DFT results

With LAK, we obtain for La3YO6 [Pm, No. 6] (remark: doubtful: it includes the strain energy of another functional's geometry) a heat of formation of -3.8 eV/atom.
Calculations on Ba2HfPbO6 [P4/mmm, No. 123] with PBEsol yield a heat of formation of -2.6 eV/atom.
Calculations on SiGe [P-3m1] with HSE06 yield a calculated minimum vertical band gap of 1.394 eV.
Calculations on SnZnO2 [P3m1, No. 156] (at 12 GPa) with PBEsol yield a cell volume per atom of 13 Å3/atom.
With PET-OMat-S (machine-learned potential), we obtain for Rb5AgSe3 [P-62m] a lowest q = 0 optical phonon frequency ν_opt (minus sign if imaginary) of 22.35 cm⁻¹.
With LDA, we obtain for Ru2Pd2GeSi3 [Pm] an electronic density of states near the Fermi level (within about 0.2 eV) of 0.287 states/eV per atom.
Calculations on VNb5N6 [P-6m2] with PET-OMat-S (machine-learned potential) yield a compression modulus of 317 GPa.
Calculations on B3NSb2 [P3m1] with HSE06 yield a calculated electronic band gap of 0.0 eV.